Calculated properties

Crystal  Space group  System  Theory  Remark  Mean electron mass [electron masses]
monoclinic ZrPtS4  P2/m  under uniaxial strain of -1.5% in the [010] direction  vdW-DF-C09  -  0.41
SnGeSi2O8  P1  -0.75% uniaxial strain along [001]  PBEsol  -  1.00
rhombohedral TiSiC2  R3m  -  LDA  doubtful  0.74
tetragonal CaTiO3  P4mm  -  LDA  -  0.59
CdAl4O7  C2/c  +2.4% uniaxial strain along [100]  PBEsol  -  0.40
rhombohedral KNaO8I2  R-3m  -  mBJ  -  1.03
tetragonal NaLaHf2O6  P4/mmm  -  WC  -  0.58
monoclinic Ge4SSe2Te  Pm  under uniaxial strain of +1.5% in the [001] direction  PBEsol  -  0.24
tetragonal K2SnBrClI4  I4mm  -  PBEsol  doubtful: the gap is so narrow that the bands may be inverted  0.21
GaAlSb2  Cm  +1.6% uniaxial strain along [001], other dimensions held  LDA  doubtful: the gap is so narrow that the bands may be inverted  0.06
SnSi6C7  R3m  at 2 GPa  GFN1-xTB (tight binding)  -  0.76
rhombohedral MgHgSeTe  R3m  -  PBEsol  doubtful: the gap is so narrow that the bands may be inverted  0.04
tetragonal BaSc2HfO6  P4/mmm  -  PBEsol  -  0.57
Mg8S4Se3Te  P3m1  +2.25% biaxial strain in the (0001) plane  LDA  -  0.20
monoclinic Mg2Bi2O7  C2/m  -  LDA  -  0.20
tetragonal ordered Sn0.5Si0.5S2  I-4  lattice fixed to that of SnGeS4  PBEsol  -  0.43
rhombohedral Ga2Al3P4As  R3m  -  PBEsol  -  0.33
orthorhombic ordered W0.75Mo0.25S2  Imm2  +2% strain along the [100] axis, no transverse cell relaxation  PBE+D3(BJ)  doubtful  0.61
In6WO12  R-3  -  LDA  -  0.25
Li2SrTa2O7  I4/mmm  +3% uniaxial strain along [001], other dimensions held  PBE  -  0.43
orthorhombic SiSe2  -  (001)-plane biaxial strain: +1.5%, cell clamped out of plane  r²SCAN+rVV10  -  0.71
trigonal Ga2AlAs3  P3m1  lattice fixed to that of Ga2AlP3  r2SCAN  -  0.34
GeHfO4  Cmmm  -  PBEsol  -  0.34
Ba2ZnWO6  Fm-3m  -  PBEsol  -  1.44